{"formula": "vanadium germanide (V5Ge)", "sg": "Cmmm", "case": "+1.5% (100) biaxial strain", "xc": "DFT-r2SCAN", "V/N [Å³/atom]": 13.5}